We ran r2SCAN+rVV10 on tetragonal Hf3Si2(110)/palmierite-type Ba3P2O8(0001) (remark: this method failed a lab check: work of separation) and found that its work of separation is 0.99 J/m². We ran r2SCAN+rVV10 on Na(110) deposited on cubic perovskite-type KTaO3(110) (remark: this method failed a lab check: a work of adhesion's change between two substrates) and found that its work of separation is 0.87 J/m², its work of adhesion (at most twice the metal's surface energy) is 0.53 J/m² and its contact angle is 0 degrees.